First-principles data

[r²SCAN+rVV10] AgCuHgGeTe4 in I-4, (213) face: surface energy = 0.46 J m-2
[r²SCAN+rVV10] ZrSn2Se4 in Pbam, (210) face: surface energy = 0.21 J m-2
[r2SCAN] trirutile Ta2VO6: wavenumber of the lowest optical phonon at the Γ point = 47 cm^-1
[r2SCAN] MgNiO2 in R-3m: maximum local moment m_max = 1.64 μB, μ_0M_s = 0.00 T, energetic preference for ferromagnetism over the lowest-lying alternative ordering = -4 meV per magnetic atom